DFT results

AM05 run on ordered Zr₀.₅Ti₁.₅Ge (Fmm2) (remark: doubtful: it includes the strain energy of another functional's geometry) finished: excess enthalpy over a mechanical mixture of I4/mcm Zr₂Ge and I4/mcm Ti₂Ge = 29.57 meV/atom
AM05 run on ordered Zr₁.₅Ti₀.₅Ge (Fmm2) (remark: doubtful: it includes the strain energy of another functional's geometry) finished: excess enthalpy over a mechanical mixture of I4/mcm Zr₂Ge and I4/mcm Ti₂Ge = 28.98 meV/atom